Simulation summary

Task: estimate the ωB97M(2)//PBE0-D3(BJ) result for the gas-phase reaction Cu(hfac)(cod) → Cu(cod) + hfac (cod: 1,5-cyclooctadiene, hfac: hexafluoroacetylacetonate) (remark: not checked against measurements).
Answer: reaction enthalpy at 298 K 517.2 kJ/mol

Task: estimate the RPBE result for S substituting for Al at the Σ11 (113)[1-10] symmetric tilt grain boundary in L12 Al3Sc (one solute atom per 1.11 nm²) (remark: not checked against measurements).
Answer: Rice-Wang change in the work of separation per solute atom (negative if embrittling) (solute left where the cleavage finds it) -1.13 eV

Task: estimate the DFT-r2SCAN result for t-phase ZrO2 (space group P42/nmc) with 3.12 cation% Sc and 3.12 cation% Ta (stress-free, one quasi-random Zr30ScTaO64 cell) (remark: not checked against measurements).
Answer: mean optical permittivity 5.08

Task: estimate the optB88-vdW//r²SCAN+rVV10 result for the reaction O-H* + MoO2Cl2 → O-MoO2Cl* + HCl at a full inhibitor layer of 1,3-dimethylimidazol-2-ylidene (bound by IMe + H* → C5H9N2*; 0.7 per nm²) on amorphous SiO2 with 4.1 OH/nm² (1.45 nm² cell) (remark: not checked against measurements; includes a rearrangement of the surface; one patch of a glass that a learned potential made; the slab has a lower form).
Answer: reaction energy (from the separated reactants to the separated products) -0.10 eV

Q: What does DFT-r2SCAN give for vanadium (V, which isn't a vacancy) on In's site in bixbyite In2O3 [Ia-3] (in its lowest form at each charge) (remark: not checked against measurements)?
A: The lowest principal value of the elastic dipole (positive if it expands the crystal) (charge +2, Fermi level at the valence band top) is -7.5 eV, the middle principal value of the elastic dipole (positive if it expands the crystal) (charge +2, Fermi level at the valence band top) is -7.4 eV and the highest principal value of the elastic dipole (positive if it expands the crystal) (charge +2, Fermi level at the valence band top) is -3.9 eV.

Task: estimate the LAK on r²SCAN geometries result for an O atom (bonded to 2 Ga and 2 Zn at 1.81 to 2.32 Å) in amorphous In-Ga-Zn oxide (In:Ga:Zn = 1:2:1) (defect-free, quenched sample 2) (remark: such values missed their lab check; a learned potential made the glass).
Answer: quadrupole coupling C_Q of ¹⁷O 3.84 MHz

Q: What does DFT-r2SCAN give for the heterostructure of two (110)-oriented body-centered cubic molybdenum leads separated by 4 atomic planes of (001)-oriented TiN in the rock-salt structure (listed from the bottom up, matched at 7:5:7 surface cells, strained by up to 2.6%, each crystal's close-packed rows turned from the last one's by 9° then 9°) (remark: an idealized interface)?
A: The net Bader charge per area of the lower Mo is 1.1 e/nm², the net Bader charge per area of the TiN is -2.2 e/nm² and the net Bader charge per area of the upper Mo is 1.1 e/nm².

Task: estimate the ωB97M-V//ωB97X-D3(BJ) result for gaseous GaMe2(CH2tBu) (name: dimethyl(neopentyl)gallium) (remark: the ion is at best metastable).
Answer: Ga 4p share of the extra electron's orbital in the relaxed anion 51 %, Ga 4s share of the extra electron's orbital in the relaxed anion 15 %, H 1s share of the extra electron's orbital in the relaxed anion 9 %, C 2p share of the extra electron's orbital in the relaxed anion 9 %, C 2s share of the extra electron's orbital in the relaxed anion 4 % and share of the extra electron's orbital in the relaxed anion that lies outside the free atoms' occupied shells 13 %

Task: estimate the transition-state theory on optB88-vdW//r²SCAN+rVV10 result for the reaction Mo(MeCp)(CO)2(NO) → O* + C8H7MoNO2* (Mo(MeCp)(CO)2(NO) = dicarbonyl(methylcyclopentadienyl)(nitrosyl)molybdenum) at a full inhibitor layer of bis(dimethylamino)dimethylsilane (bound by SiMe2(NMe2)2 → SiC4H12N* + C2H6N*; 1.3 per nm²) on clean (110) surface of tungsten (1.48 nm² cell, gas at 10 Pa) (remark: not checked against measurements; a spectator ligand has slipped on or left its metal; an unconfirmed saddle; the inhibitors move aside, over an unknown barrier; with estimated vibrations).
Answer: log10 of the reverse rate constant in s⁻¹ (250 °C) -15.2

Q: What does r²SCAN-D4/SMD//B3LYP-D4 give for the cleavage of the Si–Ge bond by aqueous OH⁻ in the SiH3-GeH3 cluster model of SiGe (3 further explicit waters, etchant at 1 mol/L, associative path) (remark: this method missed its lab check; no saddle was found, so a constrained structure stands in for it; in ωB97M-V/SMD it lies below a neighboring minimum, so is no barrier from that side)?
A: The Gibbs energy of the second transition state relative to the separated reactants (Si-Ge breaks, 25 °C) is 30.4 kJ/mol.

Q: What does LAK on r²SCAN geometries give for an O atom (bonded to 1 In and 3 Zn; 3.34 Å from the defect) at an O vacancy (charge 0; the missing O was bonded to 3 In and 1 Zn; nearest metals In at 2.0 Å, In at 2.0 Å, In at 2.7 Å, Zn at 2.7 Å and Zn at 2.9 Å) in amorphous In-Zn-O with In:Zn = 1:3 (remark: such values missed their lab check; a learned potential made the glass; it may ionize in a larger cell)?
A: The quadrupole coupling C_Q of ¹⁷O is -2.21 MHz.

Task: estimate the DFT-r2SCAN result for a Zn atom (bonded to 4 O and 1 H; to 4 O without the defect; 2.06 Å from the defect) at interstitial H (charge -1; as H on metal; nearest metals Zn at 1.7 Å, Zn at 2.1 Å, Ga at 2.5 Å, In at 3.2 Å and Zn at 3.4 Å) in In-Ga-Zn oxide (amorphous, 1:3:2 metal atomic ratio) (remark: not checked against measurements; a learned potential made the glass; usually not the lowest form at this charge; without the cell's charged background, about 0.2 eV higher per unit of positive charge; with the core hole its sign may differ).
Answer: initial-state Zn 1s binding-energy shift (relative to its element's mean in the defect-free film) -0.19 eV and initial-state Zn 1s binding-energy shift (relative to the same atom without the defect) -0.37 eV